Calculated properties

reaction Ru(C6H6)(chd)* → Ru(cyclo[CCHCHCHCHCH])(chd)* + H* on Ru(0001), chd: 1,3-cyclohexadiene by harmonic transition-state theory on rev-vdW-DF2 (remark: this method missed its lab check on barriers) -> lg(k_fwd/s⁻¹) at 200 °C 6.7, lg(k_fwd/s⁻¹) at 300 °C 7.8, lg(k_fwd/s⁻¹) at 400 °C 8.6, base-10 logarithm of the per-site reverse rate constant in s⁻¹ at 300 °C and unit coverages -14.5, log10 of the reaction probability per incident gas molecule at 300 °C 0.0
CH3CH* dissociation to CH2CH* + H* at the (111) surface of rhodium by harmonic transition-state theory on RPBE//rev-vdW-DF2 -> lg(k_fwd/s⁻¹) at 200 °C 6.4, lg(k_fwd/s⁻¹) at 300 °C 7.6, lg(k_fwd/s⁻¹) at 400 °C 8.4, base-10 logarithm of the per-site reverse rate constant in s⁻¹ at 300 °C and unit coverages 8.2
CH3C(CH2)CH3* dissociation to CH3C(CH)CH3* + H* at the (110) surface of tungsten by harmonic transition-state theory on r2SCAN+rVV10//rev-vdW-DF2 (remark: the same calculation in rev-vdW-DF2 missed its lab check on barriers) -> lg(k_fwd/s⁻¹) at 200 °C 9.6, lg(k_fwd/s⁻¹) at 300 °C 10.3, lg(k_fwd/s⁻¹) at 400 °C 10.8, base-10 logarithm of the per-site reverse rate constant in s⁻¹ at 300 °C and unit coverages 4.2, log10 of the reaction probability per incident gas molecule at 300 °C 0.0
elementary step Ta(CH3)3Cl2* → Ta(CH3)3Cl* + Cl* on the N-terminated (10-11) surface of ε-phase TaN by harmonic transition-state theory on RPBE//rev-vdW-DF2 (remark: it probably has a faster way to split) -> lg(k_fwd/s⁻¹) at 200 °C 10.8, lg(k_fwd/s⁻¹) at 300 °C 11.2, lg(k_fwd/s⁻¹) at 400 °C 11.4, base-10 logarithm of the per-site reverse rate constant in s⁻¹ at 300 °C and unit coverages -2.5, log10 of the reaction probability per incident gas molecule at 300 °C 0.0
SiF2I2* → SiFI2* + F* on C49 TiSi2(021) (Si-terminated, a < c < b setting) by harmonic transition-state theory on optB88-vdW//rev-vdW-DF2 (remark: the same calculation in rev-vdW-DF2 missed its lab check on barriers; the path may rise further; only an estimate, as no saddle converged) -> lg(k_fwd/s⁻¹) at 200 °C 6.1, lg(k_fwd/s⁻¹) at 300 °C 7.2, lg(k_fwd/s⁻¹) at 400 °C 8.0, base-10 logarithm of the per-site reverse rate constant in s⁻¹ at 300 °C and unit coverages 2.0, log10 of the reaction probability per incident gas molecule at 300 °C -5.5
the reaction HN(CH3)2* → N(CH3)2* + H* on Mo(111) by harmonic transition-state theory on optB88-vdW//rev-vdW-DF2 (remark: the same calculation in rev-vdW-DF2 missed its lab check on barriers) -> lg(k_fwd/s⁻¹) at 200 °C 6.7, lg(k_fwd/s⁻¹) at 300 °C 7.9, lg(k_fwd/s⁻¹) at 400 °C 8.7, base-10 logarithm of the per-site reverse rate constant in s⁻¹ at 300 °C and unit coverages 1.5, log10 of the reaction probability per incident gas molecule at 300 °C 0.0
decomposition step of surface-bound cyclic C(CHCH)CHCHCHCH to cyclic C(CHC)CHCHCHCH plus adsorbed H on Ir(111) by harmonic transition-state theory on r2SCAN+rVV10//rev-vdW-DF2 (remark: the same calculation in rev-vdW-DF2 missed its lab check on barriers) -> lg(k_fwd/s⁻¹) at 200 °C 8.9, lg(k_fwd/s⁻¹) at 300 °C 9.7, lg(k_fwd/s⁻¹) at 400 °C 10.3, base-10 logarithm of the per-site reverse rate constant in s⁻¹ at 300 °C and unit coverages 8.8
reaction Mo((CH3)3CN)2(N(CH3)2)(NH2)* → Mo((CH3)3CN)2(N(CH3)2)* + NH2* on Mo/N-terminated β-Mo2N(001) by harmonic transition-state theory on rev-vdW-DF2 (remark: this method missed its lab check on barriers; the program warned about an electronic state) -> lg(k_fwd/s⁻¹) at 200 °C 2.7, lg(k_fwd/s⁻¹) at 300 °C 4.6, lg(k_fwd/s⁻¹) at 400 °C 5.9, base-10 logarithm of the per-site reverse rate constant in s⁻¹ at 300 °C and unit coverages 9.0
surface reaction CH2CNH* → CH2CN* + H* on the Ni-terminated δ-Ni2Si(100) surface (axes b < a < c) by harmonic transition-state theory on rev-vdW-DF2 (remark: this method missed its lab check on barriers) -> lg(k_fwd/s⁻¹) at 200 °C 3.5, lg(k_fwd/s⁻¹) at 300 °C 5.4, lg(k_fwd/s⁻¹) at 400 °C 6.7, base-10 logarithm of the per-site reverse rate constant in s⁻¹ at 300 °C and unit coverages 4.1, log10 of the reaction probability per incident gas molecule at 300 °C 0.0
the reaction Mo(PF3)* → Mo* + PF3* on Si-terminated tetragonal MoSi2(112) by harmonic transition-state theory on RPBE//rev-vdW-DF2 -> lg(k_fwd/s⁻¹) at 200 °C -2.8, lg(k_fwd/s⁻¹) at 300 °C 0.0, lg(k_fwd/s⁻¹) at 400 °C 1.9, base-10 logarithm of the per-site reverse rate constant in s⁻¹ at 300 °C and unit coverages 13.1
CHCHCCH* dissociation to CHCCHC* + H* at the (111) surface of copper by harmonic transition-state theory on rev-vdW-DF2 (remark: this method missed its lab check on barriers) -> lg(k_fwd/s⁻¹) at 200 °C -3.1, lg(k_fwd/s⁻¹) at 300 °C -0.2, lg(k_fwd/s⁻¹) at 400 °C 1.8, base-10 logarithm of the per-site reverse rate constant in s⁻¹ at 300 °C and unit coverages 7.7
dissociation of adsorbed SiH3SiH into adsorbed SiH3 and SiH on the Si-terminated NbSi2(10-12) surface by harmonic transition-state theory on RPBE//rev-vdW-DF2 -> lg(k_fwd/s⁻¹) at 200 °C 6.4, lg(k_fwd/s⁻¹) at 300 °C 7.5, lg(k_fwd/s⁻¹) at 400 °C 8.2, base-10 logarithm of the per-site reverse rate constant in s⁻¹ at 300 °C and unit coverages 4.4